First-principles data

We ran LAK on r2SCAN geometries on an O atom (neighbours Ga at 1.78 Å (which has 4 O), Ga at 1.89 Å (4 O), Zn at 1.93 Å (4 O); 3.51 Å from the defect) at an O vacancy holding one H (charge -1; as H on metal; the missing O was bonded to 2 In and 1 Zn; nearest metals In at 1.6 Å, In at 1.8 Å, Zn at 2.2 Å, Zn at 2.6 Å and In at 3.4 Å) in amorphous InGaZnO4 of low density (5.24 g/cm³) (remark: such values missed their lab check; a learned potential made the glass; metals trap two of the electrons, and in HSE06 such forms are almost never as stable as charge +1) and found that its ¹⁷O quadrupolar coupling constant C_Q is 4.91 MHz and its EFG asymmetry parameter η is 0.46.